Relaxed structures from a DFT study of Ge on Si's site at the Si core of the Lomer edge dislocation in SiC (F-43m)

They can include metastable forms and reference structures, such as a clean host or a free molecule. Learned potentials proposed many of the starting structures, and made any amorphous part.

The defect in the dipole's cell (C280GeSi279, charge +2), relaxed in r2SCAN:
560
Lattice="15.3561 -15.482 -1.5404 15.3562 15.482 1.5401 0 0 12.3218" pbc="T T T"
Si 15.319 -13.822 0.002
C 13.916 -12.655 0.001
C 16.971 -12.727 0.001
Si 15.75 -9.399 0
Si 18.828 -9.441 0
Si 12.741 -9.323 0.001
Si 9.73 -9.21 0.001
C 14.277 -8.267 -0.001
C 17.313 -8.304 -0.001
C 20.427 -8.345 -0.004
C 8.189 -8.196 0
C 11.272 -8.21 0
Si 6.648 -5.163 0
Si 9.727 -5.164 0
Si 12.736 -5.075 -0.001
Si 15.732 -4.99 -0.001
Si 18.821 -4.948 -0.001
Si 21.967 -4.879 0
Si 25.123 -4.88 0
C 8.188 -4.179 0
C 5.176 -4.061 0.001
C 11.2 -4.06 -0.001
C 14.165 -3.905 -0.001
C 17.214 -3.858 -0.001
C 20.339 -3.789 -0.001
C 26.75 -3.79 0.001
C 23.545 -3.691 0
Si 7.035 -1.045 -0.001
Si 9.339 -1.044 -0.001
Si 4.181 -0.678 0
Si 12.192 -0.677 -0.002
Si 1.131 -0.582 0.002
Si 15.243 -0.581 -0.001
Si 18.352 -0.517 -0.001
Si 28.737 -0.517 0.002
Si 21.548 -0.368 -0.001
Si 25.542 -0.368 0.001
C 15.07 -14.906 1.542
Si 14.076 -11.567 1.542
Si 17.124 -11.632 1.541
C 18.752 -10.561 1.541
C 15.663 -10.492 1.54
C 12.677 -10.378 1.54
Si 8.188 -7.184 1.541
Si 11.275 -7.189 1.541
Si 14.29 -7.199 1.54
Si 17.326 -7.193 1.54
Si 20.434 -7.2 1.54
Si 23.545 -7.205 1.54
C 6.64 -6.178 1.541
C 9.736 -6.178 1.54
C 12.78 -6.12 1.54
C 15.788 -6.082 1.539
C 18.866 -6.072 1.54
C 21.988 -6.033 1.54
Si 8.187 -3.177 1.54
Si 5.249 -3.019 1.541
Si 11.125 -3.019 1.54
Si 14.038 -2.822 1.539
Si 17.094 -2.759 1.539
Si 20.256 -2.668 1.539
Si 26.834 -2.668 1.541
Si 23.546 -2.539 1.54
C 6.77 -2.051 1.54
C 9.605 -2.051 1.539
C 3.931 -1.757 1.542
C 12.444 -1.756 1.539
C 15.462 -1.667 1.539
C 18.558 -1.61 1.539
C 28.531 -1.611 1.542
C 21.771 -1.479 1.54
C 25.318 -1.479 1.541
Si 6.243 1.428 1.532
Si 10.13 1.429 1.532
Si 3.056 1.599 1.542
Si 13.319 1.599 1.54
Si 16.412 1.661 1.539
Si 19.437 1.754 1.539
Si 27.653 1.754 1.542
Si 22.256 2.078 1.539
Si 24.835 2.079 1.542
C 8.19 2.351 1.484
C 4.787 2.654 1.541
C 11.589 2.653 1.54
C 14.762 2.754 1.54
C 17.817 2.826 1.54
C 20.705 3.043 1.54
C 26.386 3.043 1.541
C 23.545 3.319 1.54
Si 6.614 5.959 1.535
Si 9.763 5.959 1.536
Si 12.905 6.041 1.54
Si 15.982 6.083 1.541
Si 18.992 6.159 1.54
Si 22.002 6.272 1.54
C 8.188 7.113 1.54
C 11.306 7.137 1.537
C 14.42 7.177 1.541
C 17.456 7.214 1.541
C 20.461 7.272 1.541
Si 18.995 10.407 1.541
Si 12.912 10.534 1.541
Si 16 10.492 1.541
C 14.519 11.623 1.542
C 17.567 11.576 1.542
Si 15.319 -13.822 3.082
C 13.916 -12.655 3.081
C 16.971 -12.727 3.081
Si 15.75 -9.399 3.081
Si 18.828 -9.441 3.081
Si 12.741 -9.323 3.081
Si 9.73 -9.21 3.081
C 14.277 -8.267 3.08
C 17.313 -8.304 3.08
C 20.427 -8.345 3.085
C 8.189 -8.196 3.081
C 11.272 -8.21 3.081
Si 6.648 -5.163 3.081
Si 9.727 -5.163 3.081
Si 12.736 -5.075 3.08
Si 15.732 -4.99 3.08
Si 18.821 -4.948 3.08
Si 21.967 -4.879 3.081
Si 25.123 -4.88 3.081
C 8.188 -4.179 3.081
C 5.176 -4.06 3.082
C 11.2 -4.059 3.08
C 14.165 -3.904 3.079
C 17.214 -3.858 3.079
C 20.339 -3.789 3.08
C 26.75 -3.79 3.082
C 23.545 -3.691 3.081
Si 7.036 -1.045 3.081
Si 9.338 -1.044 3.08
Si 4.183 -0.677 3.082
Si 12.19 -0.675 3.08
Si 1.131 -0.583 3.082
Si 15.243 -0.581 3.079
Si 18.351 -0.517 3.079
Si 28.737 -0.517 3.082
Si 21.548 -0.368 3.079
Si 25.542 -0.368 3.082
C 5.906 0.377 3.081
C 10.469 0.378 3.08
C 2.803 0.516 3.082
C 13.572 0.517 3.08
C 16.662 0.577 3.08
C 19.76 0.672 3.08
C 27.329 0.672 3.082
C 22.729 1.066 3.08
C 24.361 1.066 3.081
Ge 8.189 3.58 3.081
Si 4.898 3.766 3.081
Si 11.477 3.767 3.08
Si 14.608 3.85 3.08
Si 17.656 3.915 3.08
Si 20.61 4.094 3.08
Si 26.481 4.095 3.082
Si 23.545 4.283 3.081
C 6.54 4.827 3.081
C 9.838 4.828 3.081
C 12.981 4.921 3.081
C 16.071 4.989 3.081
C 19.057 5.104 3.081
C 22.015 5.267 3.08
C 25.075 5.267 3.081
Si 11.299 8.282 3.081
Si 14.406 8.289 3.081
Si 17.442 8.283 3.081
Si 20.457 8.294 3.081
C 9.744 9.448 3.081
C 12.867 9.409 3.082
C 15.945 9.399 3.082
C 18.952 9.362 3.082
Si 14.638 12.723 3.082
Si 17.692 12.659 3.082
C 16.269 13.814 3.082
C 15.069 -14.906 4.622
Si 14.078 -11.567 4.622
Si 17.128 -11.633 4.621
C 18.762 -10.562 4.621
C 15.666 -10.492 4.621
C 12.678 -10.378 4.621
Si 8.188 -7.184 4.621
Si 11.275 -7.189 4.621
Si 14.29 -7.199 4.621
Si 17.327 -7.193 4.621
Si 20.434 -7.199 4.622
Si 23.545 -7.206 4.621
C 6.64 -6.178 4.621
C 9.736 -6.178 4.621
C 12.78 -6.12 4.62
C 15.788 -6.082 4.62
C 18.866 -6.072 4.621
C 21.989 -6.033 4.621
Si 8.187 -3.177 4.622
Si 5.249 -3.019 4.622
Si 11.125 -3.019 4.62
Si 14.038 -2.822 4.62
Si 17.094 -2.759 4.62
Si 20.256 -2.668 4.62
Si 26.834 -2.668 4.622
Si 23.546 -2.539 4.621
C 6.77 -2.051 4.622
C 9.605 -2.051 4.621
C 3.931 -1.757 4.622
C 12.444 -1.756 4.62
C 15.462 -1.667 4.62
C 18.558 -1.61 4.62
C 28.531 -1.611 4.622
C 21.771 -1.479 4.62
C 25.318 -1.479 4.622
Si 6.243 1.428 4.63
Si 10.13 1.429 4.629
Si 3.056 1.599 4.622
Si 13.319 1.6 4.62
Si 16.412 1.661 4.62
Si 19.437 1.754 4.619
Si 27.653 1.754 4.622
Si 22.256 2.078 4.619
Si 24.835 2.079 4.622
C 4.787 2.654 4.621
C 11.589 2.653 4.62
C 14.762 2.754 4.62
C 17.817 2.826 4.62
C 20.705 3.043 4.62
C 26.386 3.043 4.621
C 23.545 3.319 4.621
Si 6.614 5.959 4.626
Si 9.763 5.959 4.626
Si 12.905 6.041 4.622
Si 15.982 6.083 4.621
Si 18.992 6.159 4.62
Si 22.002 6.272 4.621
C 8.188 7.113 4.621
C 11.306 7.137 4.625
C 14.42 7.177 4.622
C 17.456 7.214 4.622
C 20.461 7.272 4.621
Si 18.995 10.407 4.622
Si 12.913 10.534 4.622
Si 16 10.492 4.622
C 14.519 11.623 4.623
C 17.567 11.576 4.622
C 8.19 2.351 4.677
Si 15.319 -13.821 6.163
C 13.916 -12.655 6.162
C 16.97 -12.727 6.162
Si 15.752 -9.399 6.161
Si 18.831 -9.442 6.161
Si 12.741 -9.323 6.162
Si 9.731 -9.21 6.161
C 20.433 -8.353 6.161
C 14.278 -8.268 6.16
C 17.315 -8.305 6.161
C 8.189 -8.197 6.161
C 11.273 -8.21 6.161
Si 6.648 -5.163 6.162
Si 9.727 -5.164 6.161
Si 12.737 -5.075 6.16
Si 15.733 -4.99 6.16
Si 18.821 -4.948 6.161
Si 21.968 -4.879 6.161
Si 25.122 -4.88 6.162
C 8.188 -4.179 6.162
C 5.176 -4.061 6.162
C 11.2 -4.06 6.16
C 14.165 -3.905 6.16
C 17.214 -3.858 6.16
C 20.339 -3.789 6.16
C 26.75 -3.79 6.162
C 23.545 -3.691 6.161
Si 7.035 -1.045 6.163
Si 9.339 -1.044 6.162
Si 4.181 -0.678 6.164
Si 12.192 -0.677 6.162
Si 1.131 -0.582 6.163
Si 15.243 -0.581 6.16
Si 18.352 -0.517 6.16
Si 28.737 -0.517 6.163
Si 21.548 -0.368 6.16
Si 25.542 -0.368 6.162
C 5.897 0.372 6.166
C 10.479 0.373 6.165
C 2.802 0.516 6.162
C 13.573 0.517 6.16
C 16.663 0.577 6.16
C 19.761 0.672 6.16
C 27.329 0.672 6.162
C 22.729 1.066 6.16
C 24.361 1.066 6.162
Si 8.188 3.572 6.173
Si 4.912 3.762 6.161
Si 11.464 3.762 6.16
Si 14.604 3.849 6.16
Si 17.655 3.915 6.16
Si 20.609 4.094 6.16
Si 26.481 4.095 6.162
Si 23.545 4.283 6.161
C 6.599 4.782 6.16
C 9.778 4.782 6.16
C 12.971 4.919 6.161
C 16.067 4.989 6.161
C 19.056 5.103 6.161
C 22.014 5.267 6.161
C 25.076 5.267 6.161
Si 11.299 8.282 6.164
Si 14.406 8.289 6.162
Si 17.442 8.283 6.162
Si 20.456 8.293 6.161
C 9.744 9.448 6.162
C 12.867 9.41 6.163
C 15.944 9.399 6.163
C 18.952 9.362 6.162
Si 14.638 12.723 6.163
Si 17.692 12.659 6.162
C 16.269 13.814 6.163
C 15.07 -14.906 7.703
Si 14.078 -11.567 7.703
Si 17.128 -11.633 7.702
C 18.762 -10.562 7.702
C 15.666 -10.492 7.701
C 12.678 -10.378 7.701
Si 8.188 -7.184 7.701
Si 11.275 -7.19 7.701
Si 14.291 -7.199 7.701
Si 17.328 -7.194 7.701
Si 20.437 -7.204 7.701
Si 23.545 -7.207 7.701
C 6.64 -6.178 7.702
C 9.736 -6.178 7.701
C 12.781 -6.12 7.7
C 15.789 -6.083 7.7
C 18.868 -6.074 7.7
C 21.989 -6.034 7.701
Si 8.187 -3.178 7.702
Si 5.249 -3.02 7.703
Si 11.125 -3.02 7.701
Si 14.038 -2.822 7.7
Si 17.094 -2.759 7.7
Si 20.256 -2.667 7.7
Si 26.834 -2.668 7.702
Si 23.546 -2.539 7.701
C 6.77 -2.052 7.703
C 9.605 -2.052 7.702
C 3.93 -1.758 7.703
C 12.445 -1.757 7.701
C 15.463 -1.667 7.7
C 18.558 -1.61 7.7
C 28.531 -1.611 7.703
C 21.771 -1.479 7.7
C 25.318 -1.479 7.702
Si 6.239 1.436 7.704
Si 10.134 1.437 7.703
Si 3.054 1.599 7.702
Si 13.32 1.6 7.7
Si 16.413 1.661 7.7
Si 19.437 1.754 7.7
Si 27.653 1.754 7.703
Si 22.256 2.079 7.7
Si 24.835 2.079 7.703
C 8.189 2.408 7.71
C 4.782 2.654 7.702
C 11.594 2.654 7.701
C 14.762 2.755 7.701
C 17.817 2.827 7.701
C 20.705 3.043 7.701
C 26.385 3.044 7.702
C 23.545 3.319 7.701
Si 6.624 5.946 7.701
Si 9.752 5.947 7.701
Si 12.901 6.04 7.702
Si 15.981 6.083 7.701
Si 18.991 6.159 7.701
Si 22.002 6.272 7.701
C 8.188 7.112 7.701
C 11.3 7.129 7.701
C 14.417 7.176 7.702
C 17.455 7.214 7.702
C 20.461 7.272 7.702
Si 18.995 10.407 7.702
Si 12.912 10.534 7.703
Si 15.999 10.492 7.703
C 14.518 11.623 7.703
C 17.567 11.576 7.703
Si 15.319 -13.821 9.243
C 13.916 -12.655 9.242
C 16.97 -12.727 9.242
Si 15.752 -9.399 9.242
Si 18.831 -9.442 9.242
Si 12.741 -9.323 9.242
Si 9.731 -9.21 9.242
C 20.433 -8.353 9.242
C 14.278 -8.268 9.241
C 17.315 -8.305 9.241
C 8.189 -8.197 9.242
C 11.273 -8.21 9.241
Si 6.647 -5.164 9.242
Si 9.727 -5.164 9.242
Si 12.737 -5.075 9.241
Si 15.733 -4.991 9.24
Si 18.821 -4.948 9.24
Si 21.968 -4.879 9.241
Si 25.122 -4.88 9.242
C 8.188 -4.181 9.242
C 5.176 -4.061 9.243
C 11.2 -4.06 9.241
C 14.165 -3.905 9.24
C 17.214 -3.858 9.24
C 20.339 -3.789 9.24
C 26.75 -3.79 9.242
C 23.545 -3.691 9.241
Si 7.035 -1.044 9.242
Si 9.338 -1.043 9.241
Si 4.181 -0.678 9.243
Si 12.192 -0.677 9.241
Si 1.131 -0.582 9.243
Si 15.243 -0.581 9.24
Si 18.352 -0.517 9.24
Si 28.737 -0.517 9.243
Si 21.548 -0.368 9.24
Si 25.542 -0.368 9.243
C 5.901 0.376 9.242
C 10.474 0.376 9.241
C 2.802 0.516 9.243
C 13.573 0.517 9.241
C 16.663 0.577 9.241
C 19.761 0.672 9.24
C 27.329 0.672 9.243
C 22.729 1.066 9.241
C 24.361 1.066 9.242
Si 8.188 3.579 9.242
Si 4.911 3.762 9.242
Si 11.465 3.762 9.241
Si 14.604 3.849 9.241
Si 17.655 3.915 9.24
Si 20.609 4.095 9.24
Si 26.481 4.095 9.243
Si 23.545 4.283 9.242
C 6.598 4.783 9.242
C 9.779 4.783 9.242
C 12.971 4.919 9.242
C 16.067 4.989 9.242
C 19.056 5.104 9.242
C 22.014 5.267 9.241
C 25.076 5.267 9.242
Si 11.296 8.278 9.242
Si 14.405 8.288 9.242
Si 17.442 8.283 9.242
Si 20.456 8.293 9.241
C 9.744 9.447 9.242
C 12.865 9.407 9.242
C 15.943 9.398 9.243
C 18.951 9.361 9.243
Si 14.638 12.723 9.243
Si 17.692 12.659 9.243
C 16.269 13.814 9.243
C 15.069 -14.906 10.783
Si 14.078 -11.567 10.783
Si 17.128 -11.633 10.783
C 18.762 -10.562 10.782
C 15.666 -10.492 10.782
C 12.678 -10.378 10.782
Si 8.188 -7.184 10.782
Si 11.275 -7.19 10.782
Si 14.29 -7.199 10.781
Si 17.327 -7.193 10.781
Si 20.434 -7.199 10.779
Si 23.545 -7.206 10.781
C 6.64 -6.178 10.782
C 9.736 -6.178 10.782
C 12.781 -6.12 10.781
C 15.788 -6.082 10.781
C 18.866 -6.072 10.78
C 21.989 -6.033 10.781
Si 8.187 -3.178 10.781
Si 5.249 -3.02 10.782
Si 11.125 -3.02 10.781
Si 14.039 -2.822 10.78
Si 17.094 -2.759 10.78
Si 20.256 -2.668 10.78
Si 26.834 -2.668 10.783
Si 23.546 -2.539 10.782
C 6.77 -2.052 10.781
C 9.605 -2.052 10.78
C 3.93 -1.759 10.782
C 12.445 -1.757 10.78
C 15.463 -1.667 10.78
C 18.558 -1.61 10.78
C 28.531 -1.611 10.783
C 21.771 -1.479 10.781
C 25.318 -1.479 10.783
Si 6.239 1.436 10.78
Si 10.134 1.437 10.78
Si 3.054 1.599 10.783
Si 13.32 1.6 10.781
Si 16.413 1.661 10.78
Si 19.437 1.754 10.78
Si 27.653 1.754 10.783
Si 22.256 2.079 10.78
Si 24.835 2.079 10.783
C 8.189 2.408 10.774
C 4.782 2.654 10.782
C 11.594 2.654 10.781
C 14.762 2.755 10.781
C 17.817 2.827 10.781
C 20.705 3.043 10.781
C 26.385 3.044 10.782
C 23.545 3.319 10.782
Si 6.625 5.946 10.782
Si 9.752 5.947 10.782
Si 12.901 6.04 10.782
Si 15.981 6.083 10.782
Si 18.991 6.159 10.781
Si 22.002 6.272 10.781
C 8.188 7.112 10.782
C 11.3 7.129 10.782
C 14.417 7.176 10.783
C 17.454 7.214 10.783
C 20.461 7.272 10.782
Si 18.994 10.407 10.783
Si 12.912 10.534 10.782
Si 15.999 10.491 10.783
C 14.518 11.623 10.783
C 17.567 11.575 10.783
C 5.897 0.372 12.318
C 10.479 0.373 12.317
C 2.802 0.516 12.323
C 13.574 0.516 12.321
C 16.663 0.577 12.321
C 19.761 0.672 12.321
C 27.329 0.672 12.323
C 22.729 1.066 12.321
C 24.361 1.066 12.323
Si 8.188 3.572 12.311
Si 4.912 3.762 12.323
Si 11.464 3.762 12.322
Si 14.604 3.849 12.322
Si 17.655 3.915 12.321
Si 20.609 4.094 12.321
Si 26.481 4.095 12.323
Si 23.545 4.283 12.322
C 6.599 4.782 12.324
C 9.778 4.782 12.324
C 12.971 4.919 12.322
C 16.067 4.989 12.322
C 19.056 5.104 12.322
C 22.014 5.267 12.322
C 25.076 5.267 12.322
Si 11.299 8.282 12.321
Si 14.406 8.289 12.322
Si 17.442 8.283 12.323
Si 20.456 8.293 12.322
C 9.744 9.448 12.322
C 12.867 9.409 12.322
C 15.944 9.399 12.323
C 18.952 9.361 12.323
Si 14.638 12.723 12.323
Si 17.692 12.659 12.323
C 16.269 13.814 12.323
